Calculations on NaAlP2S6 (Fdd2) (at 600 K) with DFT-r2SCAN yield a lattice thermal conductivity along the a axis within a single 100 nm grain of 0.62 W m⁻¹ K⁻¹, a grain-interior phonon thermal conductivity parallel to b at 100 nm grain size of 0.99 W m⁻¹ K⁻¹ and a grain-interior phonon thermal conductivity parallel to c at 100 nm grain size of 1.2 W m⁻¹ K⁻¹.
Calculations on CuMnIn2Te4 (I-42m) (at 300 K) with r²SCAN+rVV10 (remark: metallic, and in good metals electrons carry most of the heat; the lattice part leaves out scattering by electrons, so may be too high) yield a lattice thermal conductivity along the a axis within a single 100 nm grain of 1.3 W m⁻¹ K⁻¹, a grain-interior phonon thermal conductivity parallel to b at 100 nm grain size of 1.3 W m⁻¹ K⁻¹ and a grain-interior phonon thermal conductivity parallel to c at 100 nm grain size of 1.0 W m⁻¹ K⁻¹.